Simulation summary

[r²SCAN] Zn2InGaO5 in P63/mmc: cell volume per atom = 11.7 Å^3/atom
[r²SCAN] Sr4OF6 in P4_2/nmc: formation energy from the elements = -3.98 eV atom⁻¹